Computed values

Formula	Space group	System	Theory	Remark	Result
tetragonal RuCo₂Al₃(110) slab	P4/mmm, no. 123	6.1 Å film	DFT (r2SCAN)	doubtful: the cells may be in different spin or electronic states, so their differences needn't come from the stated change	work function 4.82 eV
monoclinic ordered MoSe₁.₅Te₀.₅	Pm, no. 6	-	MACE-MPA-0 (machine-learned potential)	doubtful: it includes the strain energy of another functional's geometry	energy of formation -0.51 eV per atom
CaRuGa2	Pnma	(010) surface, 10.2 Å film	DFT (r2SCAN)	-	work function 3.94 eV
FeRhPd	P4/nmm	-	DFT-PBEsol	-	transverse speed of sound in a polycrystal 2.983 km/s; elastic Debye temperature 419.1 K